[r²SCAN] alpha-GaN, B-for-Ga substitution adjacent to the F interstitial, charge 0, C1 but nearly Cs symmetry, local vibrational mode: the highest of 7, shared by the defect's B and F: fraction of the mode's kinetic energy localized on the defect's B atom = 0.67, fraction of the mode's kinetic energy localized on the defect's F atom = 0.29, angle between the c axis and the displacement of the defect B atom = 72 °
[r²SCAN] HfO2 (Pca21), Si on Hf's site next to Si on Hf's site, charge -2, C1 symmetry, local vibrational mode: the 2nd highest of 7: mode kinetic energy fraction on O at 1.64 Å from the defect's Si = 0.38, mode kinetic energy fraction on O at 1.63 Å from the defect's Si = 0.19, modal KE fraction on the defect Si with the larger d_min(Si–O) = 0.16, modal KE fraction on the defect Si with the smaller d_min(Si–O) = 0.09, mode kinetic energy fraction on O at 1.69 Å from the defect's Si = 0.05, mode kinetic energy fraction on O at 1.68 Å from the defect's Si = 0.03